Simulation summary

Sr2RuSnO6 [C2/m] by PBEsol (remark: doubtful: it includes the strain energy of another functional's geometry) → formation energy -2.07 eV/atom
Fe2CoZn7O10 [P1] by PBE+U → formation energy -1.65 eV/atom
TaMoSe4 [P-6m2] by rev-vdW-DF2 → formation energy -0.73 eV/atom
TaSi5C3Ge3 [P3m1] by PBEsol (remark: doubtful: it includes the strain energy of another functional's geometry) → formation energy 0.16 eV/atom
Al4PAs3 [P3m1] by LDA (remark: doubtful: it includes the strain energy of another functional's geometry) → formation energy -0.48 eV/atom
LaFeAl2O6 [R32] by PBE (remark: not the ground state) → formation energy -2.56 eV/atom
cubic PbZrO3 [Pm-3m] by r2SCAN → formation energy -2.71 eV/atom
W3MoS8 [P-6m2] by PBE+D3(BJ) → formation energy -0.97 eV/atom
HfCoNiSi2 [I-4m2] by r2SCAN (remark: doubtful: it includes the strain energy of another functional's geometry) → formation energy -0.73 eV/atom
ScB7N8 [Imm2] by PET-OMat-S (machine-learned potential) (remark: doubtful: it includes the strain energy of another functional's geometry) → formation energy -0.73 eV/atom
WMoN2 [Amm2] by PBEsol (remark: doubtful: it includes the strain energy of another functional's geometry) → formation energy -0.44 eV/atom
Co4GeTi [P-6m2] by optB86b-vdW (remark: doubtful: it includes the strain energy of another functional's geometry) → formation energy -0.16 eV/atom
Cu2GaAlO4 [C2/m] by PBE → formation energy -1.69 eV/atom
PbHgSe2 [P-4m2] by PET-OMAD-S (machine-learned potential) → formation energy -0.22 eV/atom
ScB2N3 [P3m1] by rev-vdW-DF2 → formation energy -0.73 eV/atom
LiMg14Hf [Amm2] by r2SCAN → formation energy 0.06 eV/atom
Ga2AsI [P3m1] by rev-vdW-DF2 (remark: doubtful: it includes the strain energy of another functional's geometry) → formation energy -0.23 eV/atom
MoSbI [P-6m2] by r2SCAN (remark: doubtful: it includes the strain energy of another functional's geometry) → formation energy 0.31 eV/atom
ordered Zr0.25Ti0.75Si [Pmc21], Pmc21 order with 40% unlike pairs by PBE (remark: doubtful: it includes the strain energy of another functional's geometry) → formation energy -0.79 eV/atom
ScBN2 [R3m] by r²SCAN+SOC → formation energy -0.79 eV/atom
BiAsSeTe2 [R3m] by PET-OMat-S+D3(BJ) (machine-learned potential) → formation energy -0.16 eV/atom
WNbCo6 [P-6m2] by MACE-MPA-0 (machine-learned potential) → formation energy -0.10 eV/atom
FeSi-type OsSi by r2SCAN → formation energy -0.38 eV/atom [observed: formation enthalpy = -65.2 kJ/mol (298 K)]
HfZrGe2O8 [C222] by SevenNet-0+D3(BJ) (machine-learned potential) → formation energy -2.51 eV/atom